Computed values

Calculations on 200 °C-annealed GeO<sub>2</sub> with a SnO<sub>2</sub> content of 45% and aluminum doping of 10^15.6 cm⁻³ (growth conditions: 700 °C, anion share 0.9, 10^0 bar hydrogen) with VASP (PBEsol with hybrid band edges) (remark: hydrogen from H2 or its compound with the anion, whichever gives it the lower chemical potential) yield an acceptor ionization energy of 0.632 eV.
Calculations on SiGe:Ga (25% Ge, N_Ga = 10^20.11 cm⁻³, T<sub>growth</sub> = 400 °C) with HSE (25% exact exchange in Si, 33% in Ge) yield an acceptor ionization energy of 0.0410 eV.
Calculations on Ga<sub>2</sub>O<sub>3</sub> grown in a hydrogen ambient (10^0 bar, 1300 °C, anion share 1) with Mg at a doping level of 10^19.3 cm⁻³ with our DFT code (r2SCAN) (remark: hydrogen from H2 or its compound with the anion, whichever gives it the lower chemical potential) yield an acceptor ionization energy of 0.385 eV.
With VASP (PBEsol with hybrid band edges), we obtain for cubic GaN doped with magnesium to a concentration of 10^15.7 cm⁻³ and annealed at 800 °C after growth at 1400 °C, anion share 1 and a hydrogen pressure of 10^−1 bar (remark: hydrogen from H2 or its compound with the anion, whichever gives it the lower chemical potential) an acceptor ionization energy of 0.127 eV.
Calculations on 710 °C-grown GaN + 5% AlN alloy (anion share 1, Mg dopant at 10^15 atoms/cm³) with HSE (33% exact exchange) yield an acceptor ionization energy of 0.483 eV.
With HSE (33% exact exchange) with charged-cell correction, we obtain for GeO<sub>2</sub> doped with aluminum (10^15.3 cm⁻³) and silicon (10^17.8 cm⁻³) and annealed at 950 °C following growth at 1000 °C in 10^0 bar of hydrogen with anion share 1 (remark: hydrogen from H2 or its compound with the anion, whichever gives it the lower chemical potential) an acceptor ionization energy of 0.692 eV.
Calculations on Cu<sub>2</sub>O doped to 10^18 cm⁻³ with sodium, grown at 1100 °C in 10^0 bar of hydrogen with the anion chemical potential a fraction 1 of the way from the anion-poor to the anion-rich limit, and subsequently annealed at 400 °C with HSE06 with PBEsol spin-orbit and vibrational shifts (remark: hydrogen from H2 or its compound with the anion, whichever gives it the lower chemical potential) yield an acceptor ionization energy of 0.145 eV.
Calculations on GaP:Zn ([Zn] = 10^17 cm⁻³, growth temperature 900 °C, anion share 0) with HSE (33% exact exchange) defect calculations yield an acceptor ionization energy of 0.0474 eV.
Calculations on GaSb:Cd ([Cd] = 10^19 cm⁻³, growth temperature 525 °C, anion share 0.91) with HSE (33% exact exchange) with PBEsol spin-orbit shift yield an acceptor ionization energy of 0.0128 eV.
Calculations on GaSb, doped with 10^20.56 cm⁻³ Zn, grown at 700 °C with anion share 0.6 and 10^−3 bar of hydrogen, annealed at 350 °C with our DFT code (r2SCAN) yield an acceptor ionization energy of 0.0106 eV and a common logarithm of the solubility per cubic centimeter of 20.77.
With HSE06 with charged-cell correction, we obtain for WSe<sub>2</sub>:As ([As] = 10^18.9 cm⁻³, growth temperature 1025 °C, anion share 0.25) an acceptor ionization energy of 0.158 eV.
Calculations on WSe<sub>2</sub> doped to 10^20.65 cm⁻³ with niobium, grown at 1100 °C in 10^−1.5 bar of hydrogen with the anion chemical potential a fraction 0.62 of the way from the anion-poor to the anion-rich limit, and subsequently annealed at 475 °C with HSE06 with charged-cell correction yield an acceptor ionization energy of 0.139 eV.
With HSE06 with PBEsol spin-orbit shift, we obtain for WS2, doped with 10^20.32 cm⁻³ Nb, grown at 1050 °C with anion share 0.6 and 10^−3.5 bar of hydrogen, annealed at 600 °C (remark: hydrogen from H2 or its compound with the anion, whichever gives it the lower chemical potential) an acceptor ionization energy of 0.177 eV.
Calculations on 4H-SiC with aluminum doping of 10^20.5 cm⁻³ for a growth temperature of 2200 °C and an anion share of 1 with HSE06 with charged-cell correction yield an acceptor ionization energy of 0.213 eV.
With VASP (PBEsol), we obtain for CuAlO2, doped with 10^19.3 cm⁻³ Li, grown at 700 °C with anion share 1 and copper share 0 an acceptor ionization energy of 0.541 eV, a log10 of the compensating charge density in cm⁻³ of 14.09, a common logarithm of the solubility per cubic centimeter of 20.37 and a supersaturation of the dopant of -0.244 eV.
Calculations on 550 °C-annealed InP with an AlP content of 15% and magnesium doping of 10^18.3 cm⁻³ (growth conditions: 720 °C, anion share 0.75, 10^−1 bar hydrogen) with HSE (33% exact exchange) defect calculations yield an acceptor ionization energy of 0.0534 eV.
Calculations on GaSe:Cd ([Cd] = 10^16.1 cm⁻³, growth temperature 500 °C, anion share 1) with HSE06 with PBEsol spin-orbit shift yield an acceptor ionization energy of 0.256 eV.
Calculations on AlN doped to 10^16 cm⁻³ with magnesium, grown at 1100 °C in 10^0 bar of hydrogen with the anion chemical potential a fraction 1 of the way from the anion-poor to the anion-rich limit, and subsequently annealed at 850 °C with VASP (PBEsol) (remark: hydrogen from H2 or its compound with the anion, whichever gives it the lower chemical potential) yield an acceptor ionization energy of 0.253 eV.
Calculations on CuScO<sub>2</sub> doped to 10^17.45 cm⁻³ with magnesium, grown at 490 °C in 10^0 bar of hydrogen with anion and copper shares of 0.42 and 0 respectively, and subsequently annealed at 490 °C with VASP (PBEsol) (remark: hydrogen from H2 or its compound with the anion, whichever gives it the lower chemical potential) yield an acceptor ionization energy of 0.256 eV.
With VASP (PBEsol with hybrid band edges), we obtain for ZnO doped to 10^18 cm⁻³ with lithium, grown at 800 °C in 10^0 bar of hydrogen with the anion chemical potential a fraction 0.8 of the way from the anion-poor to the anion-rich limit, and subsequently annealed at 600 °C (remark: hydrogen from H2 or its compound with the anion, whichever gives it the lower chemical potential) an acceptor ionization energy of 0.400 eV.
With HSE (33% exact exchange) with charged-cell correction, we obtain for GaP, doped with 10^18.5 cm⁻³ Be, grown at 1000 °C with anion share 0.6 an acceptor ionization energy of 0.0392 eV.
Calculations on GaAs:Zn ([Zn] = 10^18.4 cm⁻³, growth temperature 400 °C, anion share 0.6) with HSE (33% exact exchange) with PBEsol spin-orbit shift yield an acceptor ionization energy of 0.0236 eV.
Calculations on ZnTe, doped with 10^17 cm⁻³ P, grown at 900 °C with anion share 0.4 with HSE (33% exchange) with PBEsol spin-orbit shift yield an acceptor ionization energy of 0.0447 eV.
With HSE (33% exact exchange), we obtain for SnS:Na,Sb ([Na] = 10^20.5 cm⁻³, [Sb] = 10^20.4 cm⁻³) grown at 700 °C with anion share 0.8 an acceptor ionization energy of 0.00140 eV.
With HSE (33% exact exchange), we obtain for SnSe, doped with 10^20.35 cm⁻³ Na, grown at 600 °C with anion share 1 an acceptor ionization energy of 0.00300 eV.
Calculations on Si, doped with 10^20.25 cm⁻³ B, grown at 700 °C with HSE (25% exact exchange in Si, 33% in Ge) yield an acceptor ionization energy of 0.0283 eV.
Calculations on Zn-doped CuGaS<sub>2</sub> (10^18 cm⁻³) grown at 900 °C with an anion share of 1 and a Cu share of 1 with VASP (PBEsol) yield an acceptor ionization energy of 0.0851 eV and a supersaturation of the dopant of -0.786 eV.
With HSE (25% exact exchange, 33% in cubic BN), we obtain for BAs, doped with 10^18.72 cm⁻³ Be, grown at 900 °C with anion share 0.33 an acceptor ionization energy of 0.0488 eV.
With VASP (PBEsol with hybrid band edges), we obtain for Mg-doped CuGaO<sub>2</sub> (10^18.5 cm⁻³) grown at 850 °C with an anion share of 0.6 and a Cu share of 1 an acceptor ionization energy of 0.452 eV.
Calculations on BP, doped with 10^17.11 cm⁻³ C, grown at 1050 °C with anion share 0 and 10^−1 bar of hydrogen, annealed at 700 °C with HSE (25% exact exchange, 33% in cubic BN) yield an acceptor ionization energy of 0.0663 eV.
With HSE (33% exact exchange) with charged-cell correction, we obtain for 1000 °C-grown GaP + 35% GaAs alloy (anion share 0.45, Be dopant at 10^18.95 atoms/cm³) an acceptor ionization energy of 0.0327 eV.
With HSE (33% exact exchange) with Kumagai-Oba correction, we obtain for AlSb:Zn ([Zn] = 10^18.6 cm⁻³, growth temperature 600 °C, anion share 0.55) an acceptor ionization energy of 0.0337 eV.